CuInHfSe₃ [Cmcm, #63] / r2SCAN / E_f: -0.9 eV atom⁻¹
BaGe₆ [Cmcm, #63] / r2SCAN / density of states at the Fermi energy: 0.31 per eV per atom
Er₂Pt [Pnma, #62] / r2SCAN / elastic stiffness constant C44: 27.9 GPa / elastic stiffness constant C55: 16.1 GPa / elastic stiffness constant C66: 35.7 GPa
HgTiI3 [P-6c2] / r2SCAN+U+rVV10 / energy above hull (E_hull): 122 meV per atom / calculated density: 4.98 g/cm^3 / DFT+SOC formation energy: -0.599 eV atom⁻¹
triniobium octachloride [P3̄m1, #164] / r2SCAN+rVV10 / mn* parallel to the (001) plane: 4.5 m0
Ba₂Mg₅Zn₁₂ [R3̄m, #166] / r2SCAN / V/N: 20 A^3/atom
BaZnBiF [P4/nmm, #129] / r2SCAN+rVV10 / absorption cross section per unit volume of a small sphere in water from 400 to 700 nm: 6.4 μm²/μm³ / absorption cross section per unit volume of a small sphere in water from 700 to 1350 nm: 0.23 μm²/μm³
TaNb₆Rh [Amm2, #38] / r2SCAN / number of 5d electrons per tantalum atom in filled states: 3.9 / occupied Ta 5d band centre relative to EF: -2.02 eV / number of 4d electrons per niobium atom in filled states: 4.2 / occupied Nb 4d band centre relative to EF: -1.88 eV / number of 4d electrons per rhodium atom in filled states: 8.2 / occupied Rh 4d band centre relative to EF: -3.17 eV
In8Sn2Bi [C2/m] / r2SCAN / In–Sn nearest-neighbor distance: 3.04 Å / NN In–In separation: 3.07 Å / In–Bi nearest-neighbor distance: 3.33 Å
Mg8Au6Al [R-3] / r2SCAN / worst-axis ρ0λ: 20.0 ×10⁻¹⁶ Ω m²
CdH₁₀C₈O₁₂ [P1̄, #2] / r2SCAN+rVV10 / density of states effective mass of holes: 5.2 m0 / Nv at 300 K: 2.9e+20 per cm³ / energy separation between the two highest valence bands: 0.21 eV
TaWTe₄ [Cm, #8] / r2SCAN+rVV10 / orbital-resolved DOS at EF for Ta 5d (eV⁻¹ per Ta atom): 0.57 / orbital-resolved DOS at EF for W 5d (eV⁻¹ per W atom): 0.60 / orbital-resolved DOS at EF for Te 5s (eV⁻¹ per Te atom): 0.011 / orbital-resolved DOS at EF for Te 5p (eV⁻¹ per Te atom): 0.26
Cs₂Na₂NpS₄ [C2/m, #12] / r2SCAN+rVV10 / V/N: 28 A^3/atom
Sc₂Sn₅ [Pmmn, #59] / r2SCAN / calculated band-gap energy (incl. SOC): 0.00 eV
Na₂BiMoF₈ [P2/m, #10] / r2SCAN+U / modulus of the Mo atomic spin moment with SO coupling: 1.74 μB
Li₃AuO₂ [P4₂/mnm, #136] / r2SCAN / Li–O nearest-neighbor distance: 1.84 Å / Au–O nearest-neighbor distance: 2.02 Å
Pd9Cu2Bi [P4/mmm] / r2SCAN / absorption cross section per unit volume of a small sphere in water from 400 to 700 nm: 16 μm²/μm³ / absorption cross section per unit volume of a small sphere in water from 700 to 1350 nm: 3.4 μm²/μm³
La₂Al₂I [P6₃/mmc, #194] / r2SCAN+rVV10 / orbital-resolved DOS at EF for La 5d (eV⁻¹ per La atom): 0.67 / orbital-resolved DOS at EF for La 4f (eV⁻¹ per La atom): 0.054 / orbital-resolved DOS at EF for Al 3p (eV⁻¹ per Al atom): 0.11 / orbital-resolved DOS at EF for I 5p (eV⁻¹ per I atom): 0.026
K₂GaSbBr₆ [R3, #146] / r2SCAN+rVV10 / energy separation between the two highest valence bands: 2.26 eV
Ca₂Pt₃AuAl₄ [P4̄m2, #115] / r2SCAN / ε″ (interband, 3 eV): 4.6 / ε″ (interband, 5 eV): 6.0
LaAsSe [P2₁/m, #11] / r2SCAN+rVV10 / La-site Vzz: 4.31 ×10²¹ V/m² / quadrupole asymmetry parameter for lanthanum: 0.79 / La NQCC (absolute value): 21.5 MHz / highest NQR transition frequency for La: 4.29 MHz / As-site Vzz: -33.3 ×10²¹ V/m² / quadrupole asymmetry parameter for arsenic: 0.30
Sr₃Zn₂Al₂ [Pbcm, #57] / r2SCAN / Zn–Al nearest-neighbor distance: 2.69 Å / Sr–Al nearest-neighbor distance: 3.23 Å / Sr–Zn nearest-neighbor distance: 3.28 Å
La4CoPdI2 [P2/m] / r2SCAN+rVV10 / number of 4d electrons per palladium atom in filled states: 9.1 / occupied Pd 4d band centre relative to EF: -3.94 eV / number of 5p electrons per iodine atom in filled states: 5.2 / occupied I 5p band centre relative to EF: -4.99 eV
La₅Mg [P6̄2m, #189] / r2SCAN / real part of the dielectric function at 633 nm: -19 / optical dielectric constant (imaginary part, 633 nm): 24
Sr₂Mn₂O₅ [Ima2, #46] / r2SCAN+U / magnetization: 0.39 T
C₄H₉B₅La₂O₁₅ [Cc, #9] / r2SCAN+rVV10 / average net Bader charge per La atom: 2.31 e / average net Bader charge per H atom: 0.25 e / average net Bader charge per B atom: 2.43 e / average net Bader charge per C atom: 0.82 e / average net Bader charge per O atom: -1.49 e
FrLuO₂ [P6₃/mmc, #194] / r2SCAN / O-site Vzz: -0.58 ×10²¹ V/m² / quadrupole asymmetry parameter for oxygen: 0.00 / O NQCC (absolute value): 0.356 MHz / highest NQR transition frequency for O: 0.107 MHz
VRhIrPt [Pmmm] / r2SCAN / density of states at the Fermi energy: 0.75 per eV per atom
Sc₅Ge₂Sb₂ [Cmce, #64] / r2SCAN / Sc–Ge nearest-neighbor distance: 2.74 Å / Sc–Sb nearest-neighbor distance: 2.92 Å
Ba₄UTi₃O₁₂ [I4/mmm, #139] / r2SCAN+U / mn* parallel to the (001) plane: 2.4 m0 / electron effective mass along [001]: 0.89 m0
BaCaO₂ [Pnma, #62] / r2SCAN / Ba-site Vzz: 7.19 ×10²¹ V/m² / quadrupole asymmetry parameter for barium: 0.06 / Ba NQCC (absolute value): 41.0 MHz / highest NQR transition frequency for Ba: 20.5 MHz / Ca-site Vzz: 2.47 ×10²¹ V/m² / quadrupole asymmetry parameter for calcium: 0.69
Ti2Cr2AlC3 [P63/mmc] / r2SCAN / Cr–C nearest-neighbor distance: 1.99 Å / Ti–C nearest-neighbor distance: 2.12 Å / Cr–Al nearest-neighbor distance: 2.74 Å